Simulation summary

Compound	Space group	System	Theory	Result
trigonal Cd1 Hg1 S1 Te1	P3m1, trigonal	uniaxial strain ∥ [0001]: -0.5%	PBE	a-axis length 4.465 Å; unit cell dimension c 7.249 Å; density 6.272 g cm⁻³; mean nearest-neighbour (NN) spacing 2.645 Å; shortest Cd–neighbor distance in the first coordination shell 2.547 Å; longest center-to-vertex distance in the Cd coordination polyhedron 2.802 Å
rhombohedral Li2 Mo1 O6 Ti1	R-3, rhombohedral	-	SevenNet-l3i5 (machine-learned potential)	bulk modulus B0 138 GPa
trigonal Lu2 O2 S1	P-3m1, trigonal	keeping the La2O2S lattice	PBE	CBM effective mass 0.29 m₀
rhombohedral Ag1 Li1 Nb2 O6	R3, rhombohedral	-	optB88-vdW	atomic volume 11.9 Å3/atom